Computed values

1. Al₂Se₂S in P1: vdW-DF-cx (remark: doubtful: it includes the strain energy of another functional's geometry) mixing enthalpy with respect to Imm2 Al₂S₃ and Imm2 Al₂Se₃ 5.381 meV/atom